Computed values

- P-4m2 phase of InAlP$_2$ in which carbon substitutes for 12.5% of the indium atoms (1.4×10²¹ dopants per cm³), long-range-ordered alloy, q = 0 dopant with periodic images, r2SCAN lattice of the undoped host, site point group m, no SOC: HSE06 on r2SCAN geometries (remark: not checked against measurements; another form is close in energy, and other methods may prefer it) calculated mean energy of the minority-spin C p level in the gap above the valence band edge 1.71 eV, calculated lower edge of the minority-spin C p in-gap level relative to the valence band maximum 1.65 eV, calculated E$_{top}$ of the minority-spin C p gap level − E$_{VBM}$ 1.74 eV, filling of the minority-spin carbon p level in the gap 0.0 %, C character of the minority-spin C p level in the band gap 33 %
- monoclinic ZrO2 [P21/c], C on Zr's site, neutral, C relaxed off the site, like an interstitial beside a vacancy: r2SCAN + T-matrix (remark: not checked against measurements; the host's anharmonic force constants fit less well than usual) lowest-lying phonon scattering resonance frequency, phase-shift derived, sharp or broad 5.5 THz
- initially bare 4H-SiC(11-20), after adsorbing 11.2 HCl per nm², removal of one surface atom as SiCl3(g), 1.07 nm² cell: HSE06//r2SCAN+rVV10 (remark: not checked against measurements; a rebuilt layer, which a real surface needn't reach; an upper bound) lowest removal energy found among the sites, with any ligands supplied by the surface 3.45 eV
- α-Al$_2$O$_3$, vacancy–hafnium complex (V$_{\mathrm{O}}$–Hf$_{\mathrm{Al}}$), charge state +1: r2SCAN meta-GGA (remark: such values missed their lab check, which had only other elements) initial-state Al 2p core-level binding energy shift relative to the pristine crystal for an atom 2.3 Å from the defect center 0.42 eV, initial-state Al 2p core-level binding energy shift relative to the pristine crystal for an atom 2.4 Å from the defect center 0.28 eV, initial-state Al 2p core-level binding energy shift relative to the pristine crystal for an atom 2.6 Å from the defect center 0.34 eV
- an O vacancy with added N near the interface of SiO2 on the polar faces of GaN, 0.7 Å into the amorphous SiO2 from interface 1, the Ga face, (0001), of GaN against SiO2: HSE06 hybrid DFT (remark: one site in one model; this method missed its lab check) ε(+1/0) − E$_{VBM}$, GaN 0.80 eV, ε(0/-1) − E$_{VBM}$, GaN 1.94 eV
- low-density amorphous InGaZnO$_4$ (5.24 g/cm³), O atom (bonded to 1 Ga and 3 Zn; 3.16 Å from the defect) at an O vacancy with one H 2.4 Å away (charge -1; as H on metal; the missing O was bonded to 1 Ga and 2 Zn; the metals nearest to the vacant site are Zn at 1.5 Å, Ga at 1.6 Å, Zn at 1.6 Å, Zn at 3.5 Å and Ga at 3.6 Å): HSE06 on r2SCAN geometries (remark: such values missed their lab check; a learned potential made the glass; metals trap two of the electrons, and in HSE06 such forms are almost never as stable as charge +1) ¹⁷O quadrupole coupling constant (C_Q) -2.01 MHz
- C$_{96}$H$_{54}$ model of a-C:H at 36 at% H, reaction C-C + HBr → C-Br + H-C of one molecule with one C-C bond, at one 1.55 Å bond picked for a low product, with the attacked C bonded to 1 H and 2 C, and the leaving C to 1 H and 3 C at angles of 103°, 114° and 117° to the bond, before the molecule comes: r2SCAN+rVV10 (remark: the glass is a bond-switching model) Bader charge on the attacked C atom -0.13 e, Bader effective charge of the departing C atom 0.04 e
- α-cristobalite SiO$_2$(101) with a single-silanol density of 4.9 nm⁻², band of the Si-O stretch of OH bonded to Si (mixed with the bend of OH bonded to Si; motion of the slab's own bonds; the higher in wavenumber of 2 such; one mode per cell) at the reacting site before the step O-SiMe3* + SiH(NMe2)3 → O-SiH(NMe2)2* + SiMe3(NMe2) (earlier: SiMe3(NMe2) binds at O-H and loses NMe2 as HNMe2), cell area 1.6 nm²: rev-vdW-DF2 (remark: not checked against measurements) integrated IR absorption intensity per cell, polarised along the surface normal 0.5 km/mol
- hydroxylated monoclinic HfO$_2$ (001) facet with 7.6 μ-OH groups per nm², O atom (bonded to H and O; accepting an H bond from O, donating an H bond to O) of intact adsorbed H2O2, adsorbed at an areal density of 0.95/nm²: r2SCAN ΔSCF on r2SCAN+rVV10 geometries (remark: not checked against measurements; less sure, as electrons probably drifted into a level that the hole pulls down) O 1s core-electron binding energy shift (ΔCEBE) from the O with bonded neighbours H and O in H$_2$O$_2$ vapour -2.43 eV, O 1s final-state shift referenced to the O bonded to O and H in H$_2$O$_2$(g) -2.82 eV
- TiAl3 [I4/mmm], interstitial I, I takes a site of Al and pushes that atom out, under 1 bar each of HI and H2, if no compound forms: r2SCAN+rVV10 on rescaled r2SCAN geometries (remark: not checked against measurements; the lowest interstitial has a host atom off its site, which may take a high barrier to reach; a lower, broken-up form of the interstitial isn't counted) base-10 logarithm of the solid solubility of iodine at 100 °C in atoms per matrix atom -73.2, base-10 logarithm of the solid solubility of iodine at 400 °C in atoms per matrix atom -42.9, base-10 logarithm of the solid solubility of iodine at 800 °C in atoms per matrix atom -28.8
- amorphous MgAl$_2$O$_4$ network, one Kr atom, at one cell's bottleneck, in a ring of 4 Al, 1 Mg and 5 O atoms, centred 1.98 Å from the nearest atom of the undisturbed glass, closest contact Kr to O 2.49 Å: PBE0-D3(BJ) on r2SCAN+rVV10 geometries (remark: not checked against measurements; a learned potential made the glass; bonds of the glass change; a lower path may be missing) activation energy of permeability (peak of the lowest-barrier path across the glass, gas-phase reference) 6.68 eV, energy barrier for diffusion along the easiest path through the glass (highest point minus lowest-energy site) 4.16 eV
- a shorted capacitor of polar (Pca21) Hf0.5Zr0.5O2 (001) between Ti-ended TiN(111) electrodes, 8 cation planes thick, ordered alloy, rock-salt TiN strained to fit the film, single domain, polarization counted from cubic fluorite, with Al in place of all the outermost cations and 1/2 O removed for each outermost cation at its top interface, polarized away from the top interface: LDA on r2SCAN+rVV10 geometries (remark: the same calculation in HSE06 missed its lab check; the film became distorted at an interface) E$_C$ − E$_F$ at the interface that the polarisation points away from 1.30 eV, E$_C$ − E$_F$ at the interface that the polarisation points towards 0.26 eV, hole barrier height for polarization directed away from the interface 2.66 eV, hole barrier height for polarization directed toward the interface 3.71 eV
- the reaction HCl* → Cl* + H* on Rh(211) precovered with 5.6 Cl per nm², 1.07 nm² cell: harmonic transition-state theory on RPBE//rev-vdW-DF2 base-10 logarithm of the per-site reverse rate constant in s⁻¹ at 300 °C and unit coverages 9.2
- clean (100) facet of ZrN, ordered monolayer of the carboxylic acid C5H10O2 (R-COOH → RCOO* + ½ H2, R = butyl), coverage 4.77 molecules nm⁻², 1 per surface cell: rev-vdW-DF2 (remark: this kind of calculation missed its lab check) monolayer thickness (top atom of the uncoated surface to top atom of the molecules, excluding H) 7.1 angstrom
- reaction TiO(CH3CH(CH3)O)3* → TiO(CH3CH(CH3)O)2* + CH3CH(CH3)O* on N/Ti-terminated TiN(100): RPBE//rev-vdW-DF2 intrinsic activation energy of the surface step, from the adsorbed reactant 1.35 eV
- amorphous In-Ga-Zn oxide (In:Ga:Zn = 1:1:2), Zn atom (bonded to 4 O; 3.84 Å from the defect) at an O vacancy holding two H (charge 0; as two H on metals; the missing O was bonded to 1 In, 1 Ga and 2 Zn; nearest metals In at 2.1 Å, Zn at 2.1 Å, Zn at 2.1 Å, Ga at 2.5 Å and Zn at 3.4 Å): HSE06 on r2SCAN geometries (remark: such values missed their lab check; a learned potential made the glass) ⁶⁷Zn C_Q 21.7 MHz